DFT results

Zn2InGa (space group Cmcm) by r2SCAN -> colour CIELAB (L*) 94, colour CIELAB (a*) 0.00, colour CIELAB (b*) -1, colour CIELAB (C*) 1
rhombohedral La2AsTe (space group #166) by r2SCAN+rVV10 -> volume 31.5 Å³ per atom